Calculated properties

| compound | space group | theory | result |
|---|---|---|---|
| hexagonal LaRh₆Bi₄ | P6̄m2 | r2SCAN | elastic stiffness C11 175 GPa; elastic stiffness C12 131 GPa; elastic stiffness C13 113 GPa; elastic stiffness C33 185 GPa; elastic stiffness C44 31.6 GPa |
| tetragonal MgRh₃In₂ | P4/mmm | r2SCAN | elastic stiffness C11 239 GPa; elastic stiffness C12 115 GPa; elastic stiffness C13 112 GPa; elastic stiffness C33 242 GPa; elastic stiffness C44 90.3 GPa; elastic stiffness C66 94.0 GPa |
| monoclinic Sr₃La₂N₄ | C2/m | r2SCAN | elastic stiffness C11 98.2 GPa; elastic stiffness C12 19.0 GPa; elastic stiffness C13 36.7 GPa; elastic stiffness C22 117 GPa; elastic stiffness C23 33.4 GPa; elastic stiffness C33 90.5 GPa |
| tetragonal MgTiCu₄Ga₂ | P4/mmm | r2SCAN | elastic stiffness C11 230 GPa; elastic stiffness C12 29.6 GPa; elastic stiffness C13 111 GPa; elastic stiffness C33 154 GPa; elastic stiffness C44 76.9 GPa; elastic stiffness C66 14.8 GPa |